Simulation summary

When orthorhombic HgIn2SeS3 [Imm2, no. 44] is calculated with r2SCAN+rVV10, the enthalpy of formation is -0.6 eV per atom.
When TiWC2 [R-3m] is calculated with r2SCAN+rVV10, the calculated density is 10.47 g/cm^3, the energy relative to the most stable decomposition products is 93 meV per atom, the cohesive energy of the solid is 7.71 eV per atom and the electronic density of states at the Fermi level N(EF) is 0.28 per eV per atom.
When orthorhombic ScOCl [Pmmn, no. 59] is calculated with r2SCAN+rVV10, the energy of exfoliation is 12.7 meV/Å^2.
We ran r2SCAN+rVV10 on rhombohedral InSbF6 [R-3, no. 148] and found that its magnetic moment is 0.0 μB/atom.